DFT results

When MoMnCrO6 [P312] is calculated with MACE-MPA-0 (machine-learned potential) (remark: not the ground state), the lowest zone-center optical phonon frequency (negative if imaginary) is 79.62 cm⁻¹.